HSE gives Bi2Se3 (bismuth selenide) (No. 11) (-3% biaxial strain in the (100) plane) a calculated energy band gap of 1.56 eV. In experiments on unstrained Bi2Se3 (tetradymite type, R-3m), the band gap is 0.28 eV.